Formula	Space group	System	Functional	Remark	Substitution energy [eV]
HfNi2Si2	I4/mmm, no. 139	antimony atom occupying a silicon lattice site (Sb_Si), 1 out of 10	LDA	doubtful: it includes the strain energy of another functional's geometry	1.97
calcite-type SrCO3	R-3c	Cd substituting for Sr, 1 in 8	r2SCAN	-	4.77
HgZnS2	P3m1, no. 156	indium atom occupying a zinc lattice site (In_Zn), 1 out of 9	r2SCAN	-	1.15
Ga7As4Sb3	R3, no. 146	sulfur atom occupying an arsenic lattice site (S_As) (site 2 of 2), 1 out of 8	PBE	doubtful	-0.12
YSc4InN6	Cm, no. 8	hafnium atom occupying a scandium lattice site (Hf_Sc) (site 3 of 4), 1 out of 8	PET-OMat-S (machine-learned potential)	-	-0.16
LaIrSi3	I4mm	Pt substituting for Ir, 1 in 5	PET-OMat-S (machine-learned potential)	-	-0.05
HfSnS4	P-3m1, no. 164	bismuth atom occupying a hafnium lattice site (Bi_Hf), 1 out of 4	rev-vdW-DF2	-	5.00
AgCuAs2Te2	Pmn21, no. 31	selenium atom occupying a tellurium lattice site (Se_Te) (next to 3 Ag and 1 As), 1 out of 8	PBE	-	-0.23